DFT results

beta-SiC, Nb replacing Si | HSE | minimum Nb–C interatomic distance in charge state +1 2.01 Å | displacement of Nb from the lattice site in charge state +1 0.01 Å